* KLiO in Cmce: r2SCAN shifted to the HSE06 gap a-axis refractive index at 589 nm 1.78, n (E ∥ b, λ = 589 nm) 1.65, refractive index nc at 589 nm 1.64
* Tl2NiAs2O6 in P-1: HSE calculated band gap Eg 3.3 eV
* Cs2Ga2As2O in C2/m: r2SCAN+rVV10 shifted to the HSE06 gap n (λ = 589 nm, E nearly ⊥ bc) 2.50, principal index of refraction at λ = 589 nm with vibration direction 9° from c 2.83, n (E ∥ b, λ = 589 nm) 3.38
* La2Ni5Al5 in Pm: r²SCAN calculated band gap Eg 0.0 eV
* Na2PbMnBr6 in R3: r2SCAN+U+rVV10 mean Bader effective charge QB of Na 0.87 e, mean Bader effective charge QB of Pb 1.21 e, mean Bader effective charge QB of Mn 1.37 e, mean Bader effective charge QB of Br -0.72 e
* NiPtZn2 in Pmmn: r²SCAN optical reflectivity R at 450 nm 54 %, optical reflectivity R at 550 nm 57 %, optical reflectivity R at 633 nm 56 %, optical reflectivity R at 650 nm 55 %
* Co5Pt4 in I4/mmm: r²SCAN N(EF) 0.78 per eV per atom
* Y2AgSi3 in Imm2: r²SCAN compression modulus 100 GPa
* Ba3Bi2F12 in P1: r2SCAN shifted to the HSE06 gap static refractive index n(0) 1.63, optical dielectric constant 2.65, real part of the complex refractive index at 589 nm 1.65, birefringence in the long-wavelength limit 0.025, birefringence at 589 nm 0.027, Abbe number (νd) 54
* YNi4B2 in P42/mnm: r²SCAN Drude plasma energy ħΩ_p 3.93 eV, Fermi-surface rms average of vF 3.78 ×10⁵ m/s, figure of merit ρ0λ 12.8 ×10⁻¹⁶ Ω m², ωp,min 2.70 eV, largest principal plasma frequency 5.64 eV, product of resistivity and electron mean free path along the most favourable axis 6.74 ×10⁻¹⁶ Ω m²
* BiHgN in C2/m: r2SCAN+rVV10 (remark: metallic, and in good metals electrons carry most of the heat) K/G 2.76, longitudinal speed of sound 1.74 km/s, vt 0.86 km/s, average sound velocity 0.97 km/s, Debye temperature θD 92 K, minimum phonon thermal conductivity 0.20 W/(m K)
* Mg3Pd2AuIn3 in P-62m: r²SCAN V/N 19 Å^3/atom
* RbCeSiS4 in P21: r2SCAN+rVV10 shifted to the HSE06 gap direct-transition absorption onset at α = 1 × 10⁴ cm⁻¹ 3.60 eV, calculated onset–gap separation (E_onset − E_gap) 0.03 eV, direct-transition absorption onset at α = 10 × 10⁴ cm⁻¹ 5.58 eV, coefficient of direct absorption for 589 nm light 0.00 per μm, ideal PCE at 0.5 μm absorber thickness (direct transitions only) 0.6 %
* SrCa3Ga2 in Pmc21: r²SCAN hyperbolic window width 0.00 eV, mean imaginary dielectric constant ε₂ due to interband transitions at wavelengths of 800 to 2500 nm 23
* Y2VCoSi2C in Cm: r²SCAN abs(CQ) for Co 14.4 MHz, maximum cobalt nuclear quadrupole resonance (NQR) frequency 2.77 MHz, carbon electric field gradient (Vzz) -2.64 ×10²¹ V/m², C quadrupolar asymmetry parameter ηQ 0.38
* Co2Sn3 in R-3c: r²SCAN Co local moment 0.93 μB